Calculated properties

ordered HgGaS0.5Se1.5 (space group P3m1) by PBE+D3(BJ) -> volumetric mass density 6.896 g/cm³, mean nearest-neighbour distance 2.566 Å, a-axis length 3.644 Å, lattice constant c 16.95 Å, ⟨d⟩ from the Hg site to its 4 NNs 2.760 Å
ScAl3O6 (space group R3), +2.4% uniaxial strain along [0001] by PBEsol -> strain energy 5.124 meV per atom, uniaxial tensile stress (negative in compression) 7.428 GPa
In2Ga2Se3Te (space group P3m1), +1.5% biaxial strain in the (0001) plane by PBE+D3(BJ) -> out-of-plane strain normal to (0001) -1.045 %
La2NiZnSb4 (space group P-4m2), at 2 GPa by MACE-MPA-0 (machine-learned potential) -> V/N 25 Å3/atom